- ScCu2GaO4 [P-3m1, No. 164]: PBEsol lowest optical phonon frequency at Γ (imaginary shown as negative) 42.94 1/cm, average ε_∞ 6.064, κ_l,avg (300 K) 13.73 W/(m·K), lattice thermal conductivity perpendicular to the c axis at 300 K 11.14 W/(m·K), c-axis component of the lattice thermal conductivity tensor at 300 K 18.90 W/(m·K), average κ_L at 300 K (isotopically pure) 13.92 W/(m·K)